{"formula": "amorphous phase of In-Ga-Zn-O with 3:2:1 cation stoichiometry", "case": "O atom (neighbours Ga at 1.88 Å (which has 5 O), Zn at 1.98 Å (4 O), In at 2.12 Å (6 O), Ga at 2.22 Å (5 O)), defect-free quenched configuration #4", "xc": "LAK ΔSCF on r2SCAN geometries", "remark": "not checked against measurements; a learned potential made the glass", "core-electron binding energy shift ΔCEBE of O 1s from the O mean in the defect-free film [eV]": -0.03}
{"formula": "indium zinc oxide (amorphous, 2 In per 1 Zn)", "case": "O atom (neighbours In at 2.02 Å (which has 5 O), In at 2.11 Å (6 O), In at 2.12 Å (6 O); 2.58 Å from the defect) at interstitial H (charge -1; as H on metal; nearest metals In at 1.8 Å, In at 2.1 Å, In at 2.4 Å, Zn at 3.0 Å and Zn at 3.1 Å)", "xc": "r2SCAN ΔSCF", "remark": "not checked against measurements; a learned potential made the glass; usually not the lowest form at this charge; without the cell's charged background, about 0.2 eV higher per unit of positive charge", "core-electron binding energy shift ΔCEBE of O 1s from the O mean in the defect-free film [eV]": -1.07}